DFT results

- amorphous ternary oxide containing indium and gallium in a mole ratio of 1 to 2, O atom (bonded to 1 In and 2 Ga; 3.46 Å from the defect) at interstitial H (charge +1; as a hydroxyl; nearest metals Ga at 2.4 Å, Ga at 2.5 Å, In at 2.6 Å, In at 2.9 Å and In at 3.1 Å): DFT (r2SCAN) (remark: not checked against measurements; a learned potential made the glass; without the cell's charged background, about 0.2 eV higher per unit of positive charge; with the core hole its sign may differ) initial-state O 1s binding-energy shift (relative to its element's mean in the defect-free film) 0.44 eV, initial-state O 1s binding-energy shift (relative to the same atom without the defect) 0.42 eV
- hydrolysis of the Ge-Ge bond in GeH(GeH3)2-GeH3 (a cluster model of germanium) in aqueous solution, 3 further explicit waters, in pure water, direct path with no adduct: PBE0-D3(BJ)/SMD//B3LYP-D4 (remark: this method missed its lab check; rough, as its top isn't a saddle; ωB97M-V's barriers for Ge and SiGe are far above those from measured etch rates) Gibbs energy barrier at 25 °C (largest rise from the reactants or any minimum reached first) 179.8 kJ/mol, log10 of the Eyring rate per bond in s⁻¹ (25 °C, in pure water) -18.7
- anatase-type TiO2 with Ti-site co-doping by 3 Ga and 3 Ta per 8 formula units, one quasi-random cell, stress-free, space group P1, the ideal anatase cell's axes a ≤ b, single domain at 0 K and fixed strain: r²SCAN+rVV10 with PBEsol's Born charges and ε∞ (remark: this method missed its lab check) mean static permittivity 24.4, static permittivity along a 20.1, static permittivity along b 37.3, static permittivity along c 15.9
- 4H-silicon carbide in P6_3mc, pair made of a Si monovacancy and a C-on-Si antisite defect (V_Si–C_Si), 4H polytype, charge -2, spin 1, on the hexagonal site of Si and the quasi-cubic site of Si, about C1 symmetry, nucleus: C with 1 C at 1.57 Å and 2 Si at 1.89 Å, with the most spin: r²SCAN on HSE06 geometries (remark: in a test radical the isotropic part was over 25% off the all-electron value) isotropic ¹³C hyperfine coupling a 87.8 MHz, axial ¹³C hyperfine coupling b (A∥ = a + 2b) 33.1 MHz
- Al in Fm-3m, cleavage through a sheet of Bi on Al sites in the (111) plane, 3.63 Bi per nm² or 1 per 4 primitive cells of the plane, neutral cell, cut between atomic planes 2.30 Å apart, with Bi on the relaxed surface after cleaving: DFT (r2SCAN) work function (of the face with Bi) 4.1 eV
- amorphous Al2O3 surface bearing 7.2 OH groups per nm², reaction [CH3S]* + MoCl5 → Cl* + [CH3S]MoCl4 at a full inhibitor layer of methanethiol (bound by MeSH + OH* → CH3S* + H2O; 4.5 per nm²), less one molecule per cell,, 1.11 nm² cell: r²SCAN+rVV10 (remark: an unconfirmed saddle; one patch of a glass that a learned potential made; the slab has a lower form) reacting Mo-S distance at the transition state 2.38 Å, reacting Cl-Al distance at the transition state 2.79 Å, reacting Mo-Cl distance at the transition state 2.53 Å, reacting S-Al distance at the transition state 2.61 Å
- MoP in P-6m2, free-standing 1.58 nm diameter [2-1-10] nanowire, 44 atoms per repeat, as Mo22P22, 300 K, current along the wire: RPBE on rescaled r²SCAN geometries (remark: not checked against measurements; functionals differ widely on its moments; the k-mesh may miscount a channel) ballistic conductance 10.8 G₀, ballistic conductance per cross-sectional area 0.423 ×10¹⁵ S/m², ratio to the bulk's ballistic conductance per area 0.700, ratio to the bulk's conductivity (at the same constant relaxation time) 0.327, share of the ballistic conductance in the majority spin channel 53 %
- amorphous In-Ga-Zn oxide (In:Ga:Zn = 5:1:3), In atom (with a share of the trapped electrons; neighbours O at 2.26, 2.32, 2.47 and 2.51 Å; nearest metal Ga at 3.12 Å; 3.08 Å from the defect) at interstitial H (charge -1; as a hydroxyl; nearest metals Zn at 2.4 Å, In at 2.5 Å, In at 2.6 Å, In at 2.9 Å and In at 3.1 Å): LAK on r²SCAN geometries (remark: such values missed their lab check, which had only other elements; a learned potential made the glass; it may ionize in a larger cell; metals trap two of the electrons, and in HSE06 such forms are almost never as stable as charge +1; includes a lasting rearrangement of the glass) quadrupole coupling C_Q of ¹¹⁵In -220 MHz, field-gradient asymmetry η 0.41
- amorphous oxide with a metal composition of In:Ga:Zn = 4:2:3, Zn atom (bonded to 4 O at 1.92 to 1.99 Å), defect-free, quenched sample 4: DFT (r2SCAN) (remark: such values missed their lab check; a learned potential made the glass) quadrupole coupling C_Q of ⁶⁷Zn 28.6 MHz, field-gradient asymmetry η 0.20
- isolated system of one neutral neon atom and one neutral lead atom, lowest electronic state found, relative to the separate atoms: scalar-relativistic r²SCAN (remark: not checked against measurements; lacks spin-orbit coupling, which matters here) interaction energy (0.9 Å apart) 168.3 eV, interaction energy (1 Å apart) 109.1 eV, interaction energy (1.1 Å apart) 69.75 eV, interaction energy (1.2 Å apart) 44.59 eV, interaction energy (1.3 Å apart) 28.63 eV, interaction energy (1.4 Å apart) 18.51 eV
- La on the Zr sublattice at the 180° domain boundary on (010) in polar orthorhombic ZrO2 (Pca2_1, No. 29), with the tetragonal pattern kept and the polar layers in register, charge -1, defect at (0, 0, 0) of the non-polar parent's cell, one defect per 54 Å² of wall: HSE06 on r²SCAN+rVV10 geometries (remark: not checked against measurements; the wall slides freely from some places; uncorrected for its images' field, which can attract the wall) binding energy to the wall (positive if they attract) 0.227 eV
- gaseous SbH(vinyl), name: hydrido(vinyl)antimony: ωB97M-V//ωB97X-D3(BJ) (remark: not checked against measurements) adiabatic ionization energy 7.78 eV
- the reaction RhCp(CO)2(g) + 2 Al(CH3)2Cl(g) → RhAl(s) + Al(CH3)Cl2(g) + CpH(g) + 3/2 C2H2(g) + 2 CO(g) + 5/2 H2(g): optB88-vdW//rev-vdW-DF2 (remark: this method missed its lab check, putting depositions too far uphill) electronic reaction energy 4.12 eV, reaction free energy with each gas at 1 bar (200 °C) 0.66 eV, reaction free energy with each gas at 1 bar (300 °C) 0.07 eV, reaction free energy with each gas at 1 bar (400 °C) -0.52 eV
- Ta4N5 in I4/m, r2SCAN structure: r²SCAN + SOC product ρλ of resistivity and mean free path (constant mean free path, along a) 38.4 ×10⁻¹⁶ Ω m², product ρλ of resistivity and mean free path (constant mean free path, along c) 7.16 ×10⁻¹⁶ Ω m², product ρλ of resistivity and mean free path (constant mean free path, from the conductivity's mean over directions) 15.7 ×10⁻¹⁶ Ω m²
- isolated system of one neutral nickel atom and one neutral strontium atom, lowest electronic state found, classical scattering by the repulsive part of the potential, by centre-of-mass energy: scalar-relativistic CCSD(T) (remark: not checked against measurements) momentum-transfer cross section (at 100 eV) 3.69 Å², momentum-transfer cross section (at 300 eV) 2.36 Å², momentum-transfer cross section (at 1000 eV) 1.35 Å², momentum-transfer cross section (at 3000 eV) 0.704 Å²
- AlBr adsorbed on Mo(111): RPBE//rev-vdW-DF2 (remark: the same calculation in rev-vdW-DF2 missed its lab check; some starts fell apart, so it may be short-lived) adsorption energy (negative if bound) -3.14 eV, formation energy (against Al(s), HBr(g) and H2(g)) -2.83 eV
- w-aluminum nitride, P at the Al position (P_Al), charge +1, spin 1/2, about Cs symmetry, nucleus: N with 1 P at 1.75 Å and 3 Al at 1.93 to 1.98 Å, 1.75 Å from the atom with the most spin, mean of 2 alike: r²SCAN on HSE06 geometries (remark: this charge is never the stable one) quadrupole coupling eQVzz/h of ¹⁴N 2.25 MHz, net spin on the atom (in its Voronoi cell) 0.111 electrons
- boron carbide (B4C) in Cm, interstitial Cl atom (Cl_i): DD-RSH-CAM (remark: this charge state isn't settled) distance from the Cl atom to its nearest neighbour, B (charge +1) 1.64 Å, distance from the Cl atom to its nearest neighbour, B (charge -2) 1.71 Å, distance from the Cl atom to its nearest neighbour, B (charge -3) 1.67 Å
- the gas-phase dissociation SiF3(NEtMe) → SiF3 + NEtMe: r²SCAN-D4//ωB97X-D3(BJ) (remark: not checked against measurements) bond dissociation energy at 0 K 4.15 eV
- Sn on Ga's site with added F near the interface of amorphous SiO2 on amorphous InGaZnO4 (model 2), 3.9 Å into the amorphous InGaZnO4 from interface 1: HISS (remark: one site in one model; not checked against measurements) binding energy (positive if bound) relative to a free F atom (Fermi level at the VBM of amorphous InGaZnO4) 0.12 eV, binding energy (positive if bound) relative to a free F atom (Fermi level at mid-gap of amorphous InGaZnO4) 1.89 eV, binding energy (positive if bound) relative to a free F atom (Fermi level at the CBM of amorphous InGaZnO4) 3.67 eV
- amorphous ternary oxide containing indium and gallium in a mole ratio of 2 to 1, In atom (bonded to 5 O; to 6 O without the defect; 2.71 Å from the defect) at an O vacancy (charge +2; the missing O was bonded to 3 In and 1 Ga; nearest metals In at 2.1 Å, Ga at 2.1 Å, In at 2.4 Å, In at 2.7 Å and Ga at 3.1 Å): DFT (r2SCAN) (remark: such values missed their lab check, which had only other elements; a learned potential made the glass) quadrupole coupling C_Q of ¹¹⁵In 250 MHz, field-gradient asymmetry η 0.62
- non-crystalline HfO2 with 6.7 F atoms per square nanometre, reaction Hf* + 4 F* + SiCl4(g) → Hf vacancy + HfF3Cl(g) + SiFCl3(g) at a top Hf atom (originally bonded to 5 F and 1 O), 1.19 nm² cell: RPBE//r²SCAN+rVV10 (remark: r2SCAN+rVV10 missed its lab check on which materials etch; one patch of a glass that a learned potential made; the surface is metastable, as it has a lower form) overall reaction energy per atom removed 1.27 eV
- F occupying the oxygen site in amorphous 10:1:1 In-Ga-Zn oxide, at an O site originally bonded to In at 2.08 Å, Zn at 2.09 Å, In at 2.11 Å, In at 2.52 Å, Fermi level at the conduction band minimum, against ½F2 and ½O2: HSE06 (relaxed in HSE06) (remark: a learned potential made the glass; not checked against measurements; one site in one model; may include the glass's own relaxation) formation energy (charge +1) -1.56 eV
- isolated system of one neutral lithium atom and one neutral tellurium atom, lowest electronic state found, relative to the separate atoms: scalar-relativistic ωB97M-V (remark: not checked against measurements) interaction energy (0.8 Å apart) 85.17 eV, interaction energy (0.9 Å apart) 54.40 eV, interaction energy (1 Å apart) 35.85 eV, interaction energy (1.1 Å apart) 24.25 eV, interaction energy (1.2 Å apart) 16.59 eV, interaction energy (1.3 Å apart) 11.25 eV